Relaxed structures from a DFT study of P on In's site next to Sn on In's site in InP (F-43m)

They can include metastable forms and reference structures, such as a clean host or a free molecule. Learned potentials proposed many of the starting structures, and made any amorphous part.

A periodic cell (In126P129Sn, charge +3), relaxed in HSE06:
256
Lattice="-11.8044 11.8044 11.8044 11.8044 -11.8044 11.8044 11.8044 11.8044 -11.8044" pbc="T T T"
In 11.738 8.875 -8.863
In 8.879 11.731 -8.875
P 7.37 7.373 -7.37
P 13.272 7.427 -7.424
P 10.331 10.33 -7.35
P 7.43 13.268 -7.432
In 5.891 5.892 -5.891
In 11.799 5.925 -5.921
In 8.836 8.837 -5.879
In 5.928 11.799 -5.927
P 13.279 4.447 -4.445
P 4.418 7.367 -4.418
P 10.328 7.375 -4.422
P 7.375 10.329 -4.423
P 4.448 13.277 -4.445
In 11.805 2.964 -2.963
In 17.684 2.968 -2.968
In 14.753 5.909 -2.957
In 2.965 11.801 -2.964
In 5.908 14.754 -2.959
In 5.896 2.938 -2.939
In 2.942 5.901 -2.939
In 8.846 5.894 -2.948
In 5.895 8.848 -2.948
In 11.801 8.852 -2.941
In 8.848 11.804 -2.941
P 7.393 1.479 -1.478
P 13.272 1.482 -1.481
P 19.159 1.471 -1.472
P 4.38 4.38 -1.468
P 10.331 4.429 -1.479
P 16.228 4.428 -1.475
P 1.479 7.391 -1.476
P 7.359 7.359 -1.476
P 13.282 7.377 -1.475
P 4.429 10.33 -1.477
P 10.321 10.325 -1.472
P 1.482 13.27 -1.481
P 7.373 13.286 -1.472
P 4.422 16.236 -1.474
P 1.309 1.308 -1.303
In 5.95 0.007 0.006
In 11.804 0.003 0.003
In 8.867 2.957 0.004
In 14.744 2.953 -0.005
In 0.001 5.941 0
In 5.883 5.882 0.005
In 11.806 5.902 -0.004
In 8.84 8.843 -0.006
In 2.957 8.864 0.005
In -0.002 11.8 0
In 5.9 11.805 -0.002
In 2.951 14.742 -0.006
In 2.942 2.94 0.075
P 1.308 -1.302 1.308
P 22.313 1.279 1.279
P 7.393 -1.478 1.479
P 13.272 -1.48 1.482
P 19.159 -1.472 1.47
P 4.457 1.476 1.476
P 10.335 1.486 1.486
P 16.219 1.477 1.477
P 7.384 4.432 1.478
P 13.276 4.428 1.476
P 1.474 4.451 1.473
P -1.478 7.39 1.477
P 4.433 7.381 1.479
P 10.326 7.377 1.469
P 1.481 10.333 1.48
P 7.375 10.326 1.472
P -1.48 13.273 1.481
P 4.426 13.28 1.476
P 1.479 16.23 1.468
P -1.476 19.159 1.485
P 4.371 19.231 1.459
In 5.896 -2.938 2.938
In 2.942 0.076 2.94
In 0.073 2.925 2.925
In 17.716 2.937 2.936
In -2.938 5.894 2.936
In 14.769 5.888 2.937
In 11.808 8.851 2.925
In 8.843 11.815 2.931
In -0.005 14.749 2.95
In 5.892 14.764 2.944
In 2.939 17.715 2.944
In 11.805 -2.963 2.964
In 17.684 -2.968 2.967
In 8.867 0.005 2.957
In 14.744 -0.004 2.952
In 5.927 2.971 2.97
In 11.805 2.967 2.966
In 2.967 5.923 2.968
In 8.859 5.913 2.954
In 0.003 8.864 2.952
In 5.912 8.858 2.96
In -2.963 11.804 2.964
In 2.959 11.805 2.959
In -2.974 17.68 2.977
P 13.279 -4.445 4.447
P 4.38 -1.468 4.379
P 10.331 -1.479 4.429
P 16.228 -1.474 4.428
P 7.384 1.478 4.432
P 13.276 1.477 4.428
P -1.466 4.371 4.371
P 4.434 4.434 4.434
P 16.246 4.416 4.416
P -4.414 7.366 4.415
P 1.473 7.38 4.427
P 7.395 7.386 4.448
P 13.281 7.376 4.412
P -1.476 10.332 4.427
P 4.44 10.329 4.442
P 10.328 10.328 4.406
P -4.447 13.278 4.447
P 1.477 13.282 4.423
P 7.372 13.282 4.421
P -1.475 16.227 4.431
P 4.417 16.244 4.416
P 1.474 1.473 4.451
P 10.329 4.456 4.455
In 5.891 -5.891 5.892
In 11.799 -5.921 5.925
In 14.753 -2.957 5.909
In 2.942 -2.939 5.901
In 8.846 -2.948 5.893
In 0.001 0 5.941
In 5.883 0.005 5.882
In 11.805 -0.004 5.902
In -2.938 2.936 5.894
In 14.769 2.938 5.888
In 2.967 2.968 5.923
In 8.859 2.955 5.913
In -5.88 5.885 5.884
In 0.004 5.875 5.875
In 5.908 5.914 5.914
In 11.84 5.914 5.913
In -2.942 8.846 5.893
In 14.787 8.807 5.87
In 2.95 8.857 5.907
In 8.852 8.895 5.898
In -5.92 11.798 5.928
In 0 11.807 5.899
In 5.91 11.816 5.914
In 11.776 11.816 5.86
In -2.957 14.75 5.911
In 2.945 14.764 5.893
P 7.37 -7.37 7.373
P 13.272 -7.423 7.427
P 4.418 -4.418 7.367
P 10.328 -4.422 7.375
P 1.479 -1.476 7.39
P 7.359 -1.476 7.359
P 13.282 -1.474 7.376
P -1.478 1.477 7.389
P 4.433 1.479 7.381
P 10.326 1.469 7.376
P -4.414 4.416 7.366
P 1.473 4.427 7.38
P 7.395 4.449 7.386
P 13.281 4.413 7.376
P -7.356 7.371 7.371
P -1.472 7.357 7.356
P 4.431 7.384 7.384
P 10.353 7.448 7.447
P -4.416 10.33 7.374
P 1.47 10.328 7.374
P 7.409 10.337 7.423
P 13.274 10.32 7.371
P -1.471 13.283 7.375
P 4.419 13.282 7.375
P -4.441 16.22 7.385
In 8.836 -5.879 8.836
In 5.895 -2.948 8.848
In 8.84 -0.005 8.843
In -2.942 5.893 8.846
In 14.787 5.871 8.807
In -5.865 8.838 8.838
In -0.001 8.841 8.841
In 2.934 11.809 8.849
In 8.848 11.887 8.842
In 11.738 -8.863 8.875
In 11.801 -2.94 8.851
In 2.957 0.006 8.864
In 11.808 2.926 8.851
In 0.003 2.953 8.864
In 5.912 2.96 8.858
In 2.95 5.907 8.857
In 8.853 5.899 8.895
In 5.888 8.863 8.863
Sn 11.871 8.889 8.889
In -8.862 11.753 8.906
In -2.934 11.803 8.851
P 10.331 -7.35 10.33
P 7.375 -4.423 10.329
P 4.429 -1.477 10.33
P 10.321 -1.471 10.325
P 1.481 1.48 10.333
P 7.375 1.472 10.326
P -1.476 4.427 10.332
P 4.441 4.442 10.329
P 10.328 4.406 10.328
P -4.416 7.374 10.329
P 1.47 7.374 10.328
P 7.409 7.423 10.337
P 13.274 7.372 10.32
P -7.339 10.331 10.331
P -1.467 10.325 10.324
P 4.409 10.328 10.328
P 10.496 10.486 10.486
In 8.88 -8.875 11.732
In 5.928 -5.927 11.798
In 2.965 -2.964 11.801
In 8.848 -2.941 11.803
In -0.002 0.001 11.8
In 5.9 -0.001 11.805
In 8.843 2.932 11.815
In -2.964 2.965 11.804
In 2.959 2.959 11.805
In -5.92 5.928 11.798
In 0 5.899 11.807
In 5.91 5.915 11.816
In 11.777 5.86 11.815
In 2.934 8.849 11.809
In -8.862 8.907 11.753
In -2.934 8.852 11.802
P -11.774 11.799 11.798
In 5.861 11.803 11.802
In 8.849 8.842 11.887
P 7.431 -7.432 13.267
P 4.448 -4.445 13.277
P 1.482 -1.48 13.269
P 7.373 -1.472 13.285
P -1.481 1.482 13.273
P 4.427 1.476 13.279
P -4.447 4.447 13.277
P 1.477 4.423 13.282
P 7.372 4.422 13.282
P -1.471 7.375 13.283
P 4.419 7.376 13.282
In 2.951 -0.006 14.742
In -0.005 2.95 14.748
In -2.957 5.911 14.75
In 5.908 -2.959 14.754
In 5.892 2.945 14.764
In 2.945 5.894 14.764
P 4.422 -1.474 16.236
P 1.479 1.468 16.23
P -1.475 4.431 16.226
P 4.417 4.417 16.244
P -4.441 7.386 16.219
In 2.939 2.944 17.714
In -2.974 2.977 17.679
P -1.476 1.485 19.158
P 4.371 1.459 19.23

A periodic cell (In126P129Sn, charge +2, net moment 1 μB), relaxed in HSE06:
256
Lattice="-11.8044 11.8044 11.8044 11.8044 -11.8044 11.8044 11.8044 11.8044 -11.8044" pbc="T T T"
In 11.752 8.91 -8.889
In 8.912 11.757 -8.898
P 7.375 7.376 -7.372
P 13.263 7.437 -7.43
P 10.335 10.339 -7.352
P 7.438 13.266 -7.435
In 5.895 5.897 -5.895
In 11.801 5.931 -5.927
In 8.844 8.844 -5.887
In 5.936 11.801 -5.933
P 13.278 4.45 -4.445
P 4.42 7.369 -4.42
P 10.328 7.376 -4.423
P 7.378 10.331 -4.424
P 4.452 13.275 -4.446
In 11.809 2.964 -2.963
In 8.846 5.894 -2.95
In 14.762 5.902 -2.954
In 5.897 8.851 -2.95
In 2.965 11.804 -2.965
In 5.902 14.76 -2.956
In 2.941 5.9 -2.941
In 11.803 8.85 -2.941
In 8.848 11.806 -2.941
P 7.385 1.478 -1.479
P 13.278 1.482 -1.481
P 4.401 4.406 -1.466
P 10.332 4.429 -1.479
P 16.242 4.42 -1.477
P 1.478 7.391 -1.477
P 7.369 7.37 -1.478
P 13.287 7.374 -1.475
P 4.43 10.334 -1.477
P 10.324 10.327 -1.473
P 1.482 13.273 -1.48
P 7.372 13.29 -1.472
P 4.414 16.243 -1.476
P 1.361 1.38 -1.235
In 5.934 0.012 0.012
In 11.81 -0.001 -0.001
In 14.758 2.949 -0.006
In 8.864 2.954 -0.001
In 0.006 5.937 0.008
In 5.895 5.897 0.003
In 11.81 5.9 -0.004
In 8.846 8.849 -0.003
In 2.954 8.866 0.002
In 5.9 11.81 0
In 11.8 11.805 0
In 2.948 14.75 -0.004
P 0.076 0.095 0.095
In 2.969 2.976 0.086
P 1.362 -1.234 1.38
P -1.243 1.385 1.385
P 4.348 19.246 1.449
P 7.385 -1.478 1.478
P 13.278 -1.481 1.482
P 4.468 1.493 1.493
P 10.332 1.474 1.474
P 16.235 1.471 1.471
P 7.387 4.433 1.471
P 13.284 4.424 1.472
P 1.489 4.475 1.494
P -1.479 7.391 1.479
P 4.435 7.389 1.475
P 10.332 7.378 1.468
P 1.474 10.334 1.476
P 7.379 10.333 1.472
P -1.482 13.276 1.486
P 4.425 13.286 1.476
P 1.473 16.237 1.466
In 14.758 -0.005 2.948
In 11.811 2.947 2.946
In 17.724 2.936 2.936
In -2.942 5.897 2.941
In 8.862 5.907 2.944
In 14.774 5.889 2.937
In 11.809 8.852 2.933
In 2.949 11.81 2.949
In 8.846 11.818 2.939
In 5.894 14.77 2.947
In 2.934 17.723 2.943
In 11.809 -2.963 2.964
In 8.864 -0.001 2.954
In 2.969 0.087 2.976
In 0.08 2.982 2.981
In 5.936 2.976 2.976
In 2.974 5.94 2.977
In -0.001 8.866 2.955
In 5.909 8.864 2.952
In -2.967 11.808 2.969
In -0.005 14.756 2.951
In -2.959 17.7 2.963
P 4.401 -1.466 4.406
P 10.332 -1.479 4.428
P 16.242 -1.477 4.42
P 7.387 1.471 4.433
P 13.284 1.473 4.424
P -1.471 4.413 4.412
P 4.435 4.436 4.436
P 10.327 4.423 4.423
P 16.249 4.415 4.415
P -4.419 7.371 4.42
P 1.47 7.39 4.435
P 7.383 7.374 4.426
P 13.286 7.372 4.41
P -1.478 10.336 4.432
P 4.424 10.331 4.424
P 10.327 10.328 4.411
P 1.477 13.287 4.425
P 7.374 13.289 4.424
P -1.477 16.233 4.429
P 4.415 16.25 4.415
P 13.278 -4.445 4.45
P 1.489 1.495 4.474
P -4.453 13.276 4.456
In 5.895 -5.894 5.896
In 11.801 -5.927 5.931
In 8.846 -2.95 5.894
In 14.762 -2.954 5.902
In 2.941 -2.941 5.9
In 0.006 0.008 5.937
In 5.895 0.003 5.897
In 11.81 -0.004 5.9
In -2.942 2.941 5.897
In 8.862 2.944 5.907
In 14.774 2.937 5.889
In 2.974 2.977 5.94
In -5.888 5.89 5.89
In 0.002 5.901 5.901
In 5.906 5.912 5.912
In 11.84 5.87 5.87
In 14.767 8.82 5.889
In -2.949 8.852 5.899
In 2.947 8.864 5.907
In 8.838 8.875 5.878
In -5.936 11.802 5.939
In 0.001 11.812 5.902
In 5.89 11.816 5.891
In 11.775 11.812 5.881
In -2.958 14.755 5.909
In 2.949 14.767 5.898
P 7.375 -7.372 7.376
P 13.263 -7.43 7.437
P 4.42 -4.419 7.369
P 10.328 -4.423 7.376
P 1.478 -1.476 7.391
P 7.369 -1.478 7.37
P 13.287 -1.475 7.374
P -1.479 1.48 7.39
P 4.435 1.475 7.389
P 10.332 1.468 7.378
P -4.419 4.42 7.371
P 1.47 4.435 7.39
P 7.384 4.426 7.374
P 13.286 4.41 7.372
P -7.365 7.375 7.374
P -1.478 7.375 7.375
P 4.418 7.377 7.377
P 10.327 7.356 7.356
P -4.426 10.332 7.38
P 1.474 10.336 7.38
P 7.361 10.318 7.367
P 13.245 10.301 7.392
P -1.474 13.286 7.377
P 4.427 13.287 7.377
P 10.322 13.273 7.38
P -4.445 16.219 7.387
In 8.844 -5.886 8.844
In 11.803 -2.941 8.85
In 8.846 -0.003 8.849
In 14.767 5.889 8.82
In -5.884 8.847 8.847
Sn 11.764 8.825 8.825
In 8.845 11.782 8.817
In 11.752 -8.889 8.91
In 5.897 -2.95 8.851
In 2.954 0.002 8.866
In 11.809 2.933 8.852
In -0.001 2.955 8.866
In 5.909 2.952 8.864
In -2.949 5.899 8.852
In 2.947 5.907 8.864
In 8.838 5.879 8.875
In 0.002 8.851 8.851
In 5.883 8.851 8.85
In -8.912 11.763 8.942
In -2.94 11.805 8.853
In 2.948 11.811 8.852
In -5.92 14.741 8.865
In 5.912 14.752 8.851
P 10.335 -7.352 10.339
P 7.378 -4.424 10.331
P 4.43 -1.477 10.333
P 10.324 -1.472 10.327
P 1.474 1.476 10.334
P 7.379 1.472 10.333
P -1.478 4.432 10.335
P 4.424 4.424 10.331
P 10.327 4.411 10.327
P -4.426 7.38 10.332
P 1.474 7.381 10.335
P 7.361 7.367 10.318
P 13.245 7.393 10.3
P -7.357 10.338 10.337
P -1.471 10.328 10.328
P 4.423 10.329 10.329
P 10.369 10.31 10.309
P 7.401 13.25 10.322
In 8.912 -8.897 11.756
In 5.936 -5.933 11.801
In 2.965 -2.964 11.804
In 8.848 -2.941 11.806
In 5.9 0 11.81
In 11.8 0 11.805
In 2.949 2.95 11.81
In 8.846 2.939 11.818
In -2.967 2.97 11.807
In -5.936 5.939 11.801
In 0.001 5.902 11.811
In 5.891 5.891 11.816
In 11.775 5.882 11.812
In 8.846 8.818 11.781
In -8.912 8.943 11.762
In -2.94 8.853 11.805
In 2.948 8.853 11.811
In 5.897 11.8 11.8
P 7.401 10.322 13.249
P 7.438 -7.435 13.266
P 4.452 -4.446 13.274
P 1.482 -1.48 13.272
P 7.372 -1.472 13.29
P -1.482 1.486 13.275
P 4.425 1.476 13.285
P 1.477 4.426 13.287
P 7.374 4.424 13.289
P -4.453 4.456 13.275
P -1.474 7.377 13.285
P 4.427 7.378 13.287
P 10.322 7.381 13.272
In 2.948 -0.004 14.75
In -5.92 8.865 14.741
In 5.902 -2.955 14.76
In 5.894 2.947 14.769
In -0.005 2.952 14.756
In -2.958 5.91 14.755
In 2.949 5.899 14.767
In 5.912 8.851 14.752
P 4.414 -1.476 16.242
P 1.473 1.466 16.237
P -1.477 4.429 16.232
P 4.415 4.416 16.25
P -4.445 7.387 16.218
In 2.934 2.943 17.723
In -2.959 2.964 17.7
P 4.348 1.449 19.245

A periodic cell (In126P129Sn, charge +1), relaxed in HSE06:
256
Lattice="-11.8044 11.8044 11.8044 11.8044 -11.8044 11.8044 11.8044 11.8044 -11.8044" pbc="T T T"
P 7.382 7.39 -7.368
P 10.331 10.331 -7.386
In 5.919 5.912 -5.883
In 11.809 5.905 -5.898
In 8.883 8.845 -5.906
In 14.759 8.846 -5.905
In 5.904 11.833 -5.905
In 8.824 14.773 -5.92
P 7.394 4.477 -4.368
P 4.499 7.404 -4.365
P 10.357 7.407 -4.412
P 16.231 7.372 -4.43
P 7.429 10.373 -4.404
In 17.696 2.958 -2.951
In 14.735 5.92 -2.952
In 5.904 14.758 -2.98
In 2.956 17.698 -2.952
In 5.907 2.951 -2.946
In 2.964 5.912 -2.944
In 8.918 5.946 -2.907
In 5.964 8.908 -2.874
In 11.755 8.966 -2.927
Sn 8.96 11.78 -2.928
P 13.279 1.474 -1.473
P 19.174 1.481 -1.476
P 4.417 4.413 -1.477
P 10.323 4.4 -1.469
P 16.213 4.44 -1.478
P 13.247 7.429 -1.503
P 4.403 10.322 -1.47
P 1.475 13.278 -1.472
P 7.429 13.256 -1.52
P 4.443 16.213 -1.477
P 1.482 19.172 -1.474
P 10.171 10.243 -1.391
P 7.46 7.445 -1.295
In 11.756 5.954 -0.065
In 5.964 11.727 -0.055
In 11.755 11.779 -0.113
In 17.694 0.013 0
In 2.941 2.94 0.004
In 8.838 2.929 0.015
In 14.722 2.983 0
In 20.652 2.953 -0.003
In 5.873 5.867 0.027
In 2.93 8.833 0.019
In 14.746 8.857 -0.005
In 2.984 14.719 0
In 0.014 17.691 0.003
In 2.952 20.652 0
P 8.09 8.082 0.771
P 10.155 7.45 1.403
P 7.46 10.148 1.408
P 13.247 10.356 1.424
P 4.499 13.217 1.448
P 13.286 -1.478 1.485
P 19.176 -1.471 1.47
P 4.42 1.466 1.477
P 10.331 1.466 1.478
P 16.207 1.493 1.471
P 22.13 1.475 1.47
P 1.467 4.422 1.474
P 7.369 4.401 1.488
P 13.219 4.482 1.459
P -1.478 7.376 1.476
P 4.406 7.365 1.488
P 1.47 10.331 1.477
P -1.478 13.282 1.481
P 1.499 16.205 1.471
P 7.382 16.22 1.463
P -1.47 19.174 1.473
P 4.429 19.175 1.474
P 1.475 22.129 1.474
In 20.656 -0.001 2.939
In -0.008 2.948 2.946
In 11.798 2.954 2.944
In 17.69 2.964 2.939
In 14.735 5.918 2.935
In 11.756 8.918 2.899
In 2.964 11.797 2.941
In 8.918 11.76 2.907
In 5.919 14.736 2.941
In 2.959 17.694 2.948
In 0.005 20.648 2.945
In 11.818 -2.955 2.966
In 17.711 -2.948 2.95
In 2.947 -0.008 2.953
In 8.855 -0.008 2.954
In 14.761 0.001 2.959
In 5.892 2.931 2.963
In 2.933 5.89 2.962
In 8.831 5.869 2.984
In 5.873 8.826 2.985
In -0.007 8.855 2.953
In -2.957 11.815 2.962
In 0.002 14.755 2.954
In -2.947 17.709 2.956
P 4.427 -1.48 4.426
P 10.33 -1.482 4.43
P 16.247 -1.475 4.444
P 1.472 1.481 4.425
P 7.38 1.466 4.431
P 13.277 1.479 4.421
P 19.177 1.482 4.411
P -1.478 4.425 4.428
P 4.424 4.423 4.43
P 10.332 4.412 4.441
P 16.212 4.439 4.414
P 1.467 7.379 4.43
P 13.219 7.394 4.37
P -1.48 10.332 4.427
P 4.417 10.329 4.439
P 7.394 13.221 4.375
P -4.426 13.297 4.447
P 1.487 13.277 4.416
P -1.474 16.235 4.434
P 4.438 16.212 4.414
P 1.481 19.174 4.423
P 13.303 -4.423 4.452
P 7.369 7.364 4.451
P 10.323 10.322 4.452
In 8.851 -2.958 5.901
In 14.788 -2.952 5.938
In 0.02 -0.017 5.887
In 5.904 -0.008 5.903
In 11.803 -0.001 5.899
In 2.953 2.948 5.905
In 8.849 2.939 5.913
In 14.745 2.96 5.892
In -0.008 5.907 5.904
In 5.892 5.89 5.922
In 11.798 5.909 5.898
In 17.69 5.914 5.889
In 2.941 8.848 5.912
In 8.838 8.838 5.923
In -2.957 8.856 5.9
In 14.722 8.853 5.87
In 0.004 11.805 5.895
In 5.907 11.798 5.902
In 8.852 14.726 5.876
In -2.952 14.781 5.931
In 2.955 14.752 5.899
In 5.902 17.696 5.897
P 13.292 -7.368 7.38
P 10.327 -4.433 7.375
P 1.489 -1.467 7.372
P 7.378 -1.482 7.379
P 13.279 -1.48 7.379
P -1.475 1.486 7.367
P 4.438 1.479 7.373
P 10.332 1.469 7.384
P 16.222 1.478 7.375
P -4.432 4.442 7.37
P 1.472 4.428 7.371
P 7.38 4.422 7.387
P 13.277 4.432 7.374
P -1.479 7.383 7.378
P 4.42 7.376 7.386
P 10.331 7.375 7.386
P 16.207 7.382 7.359
P -4.435 10.329 7.372
P 1.472 10.333 7.381
P 7.375 10.33 7.386
P 13.279 10.326 7.378
P -7.373 13.284 7.379
P -1.477 13.278 7.376
P 4.431 13.278 7.373
P 1.477 16.229 7.376
P 7.378 16.21 7.36
In 8.848 -5.913 8.842
In 2.964 0.009 8.844
In 14.74 0.005 8.848
In -5.915 8.853 8.84
In 0.007 14.744 8.845
In 11.808 -8.847 8.852
In 5.9 -2.954 8.853
In 11.796 -2.954 8.853
In 8.85 -0.004 8.857
In 5.904 2.95 8.861
In 0.02 2.965 8.87
In 11.803 2.953 8.853
In -2.953 5.913 8.853
In 2.947 5.899 8.86
In 8.855 5.899 8.861
In 11.808 8.85 8.859
In -0.001 8.855 8.856
In 5.898 8.852 8.86
In -8.85 11.804 8.852
In -2.952 11.798 8.85
In 2.954 11.805 8.853
In 8.852 11.807 8.859
P 10.325 -7.379 10.325
P 7.378 -4.432 10.323
P 13.275 -4.429 10.326
P 4.424 -1.475 10.327
P 10.325 -1.479 10.332
P 1.489 1.481 10.32
P 7.378 1.474 10.334
P -1.473 4.435 10.326
P 4.427 4.427 10.333
P 10.33 4.422 10.335
P -4.432 7.383 10.324
P 1.475 7.379 10.332
P 7.377 7.376 10.331
P -7.381 10.324 10.327
P -1.476 10.327 10.331
P 4.424 10.33 10.333
P 10.328 10.326 10.33
P -4.429 13.27 10.327
In 5.896 -5.898 11.799
In 11.797 -5.905 11.802
In 8.847 -2.954 11.806
In 5.9 -0.001 11.807
In 11.796 0 11.806
In -2.922 2.954 11.812
In 2.954 2.953 11.811
In 8.851 2.951 11.81
In -5.898 5.902 11.8
In 0.005 5.908 11.813
In 5.903 5.902 11.808
In 8.854 8.85 11.805
In -2.95 8.852 11.807
In 2.953 8.852 11.809
In -5.906 11.797 11.805
In 0.004 11.797 11.807
In 11.803 11.801 11.802
P 7.372 -7.374 13.276
P 4.419 -4.42 13.273
P 7.378 -1.47 13.285
P -1.447 1.46 13.25
P 4.427 1.478 13.285
P 1.481 4.43 13.287
P 7.377 4.43 13.288
P -1.47 7.38 13.288
P 4.429 7.379 13.286
P -4.427 10.325 13.281
In 2.931 0 14.736
In 8.847 -5.901 14.754
In 5.896 -2.946 14.75
In 0.005 2.946 14.752
In 5.902 2.955 14.765
In -2.947 5.897 14.752
In 2.959 5.905 14.767
In -5.902 8.849 14.755
P 7.372 -4.423 16.226
P 4.409 -1.473 16.217
P 1.477 1.476 16.232
P -1.474 4.418 16.226
P 4.438 4.438 16.25
P -4.427 7.369 16.227
In 0.007 0.007 17.717
In 5.892 -0.001 17.699
In 2.955 2.954 17.709
In 0.002 5.898 17.706
P -1.477 1.477 19.184
P 1.472 1.471 22.128
